DFT results

We ran RPBE ΔSCF on r2SCAN+rVV10 geometries on a surface Ru atom (bonded to 9 Ru, and to Ti and I of the adsorbate; level with the adsorbate-free surface's top heavy atom; one of 3 alike) beside reacted TiI4 (split into I3Ti (on Ru) and I (on Ru)) on pristine Ru(0001) (at a coverage of 0.99/nm²) (remark: its lab check passed, but had no case like this; other products may be lower) and found that its core-level Ru 3d5/2 binding energy (from the Fermi level, calibrated to one measured line) is 279.70 eV and its core-level Ru 3d5/2 binding-energy shift (relative to the substrate's own line) is -0.29 eV.